zirconium silicon telluride (ZrSiTe) [P4/nmm] by optB86b-vdW → total magnetic moment per atom 0.00 μB/atom
TiTaH [P4/nmm] by r²SCAN → total magnetic moment per atom 0.00 μB/atom
LiNdS2 (lithium neodymium sulfide) [Pm], gap: HSE06, wavelength: 589, thickness: 500 by PBE with independent particles and HSE06's gap, where absorption reaches 1 per μm (remark: by direct transitions alone, 1.63 eV above the indirect gap) → threshold energy hν for an absorption coefficient of 1 per micron 2.46 eV
intermetallic ZrMnNi4 [F-43m] by r²SCAN → maximum local magnetic moment 3.98 μ_B, magnetic polarization J 0.78 T, abs((N_↑ − N_↓)/(N_↑ + N_↓)) at E_F 44 %, energetic preference for ferromagnetism over the lowest-lying alternative ordering 80.3 meV per magnetic atom
Pt3B2 (platinum boride) [Pbcn] by r²SCAN → cell volume per atom 12.3 Å^3/atom
PbSnS2 (lead tin sulfide) [Cm] by HSE06 with spin-orbit coupling → HSE06 direct–fundamental gap difference including SOC 0.03 eV, HSE06 band gap reduction due to spin-orbit coupling 0.32 eV
LiMg2AgC6 (lithium magnesium silver carbide) [P-1] by HSE → theoretical smallest direct gap 3.98 eV
Y2RhPd [Fm-3m], (111) surface by r²SCAN → E_vac − E_F 3.19 eV
NaB2H8 [P-3m1] by r²SCAN → enthalpy of formation 0.05 eV/atom
AlO(OH) [Pmn21] by GGA-PBE → total magnetic moment per atom 0.00 μB/atom
anti-K2NiF4-type Ba4As2O by HSE → theoretical VBM–CBM gap 1.24 eV
Nb5Au7 [P-6m2] by r²SCAN → enthalpy of formation -0.11 eV/atom